First-principles data

GGA-PBEsol predicts that BaSrTi2O6 (space group I4mm) (+4.5% shear strain between [001] and [100]) has an electron effective mass of 0.80 m_e.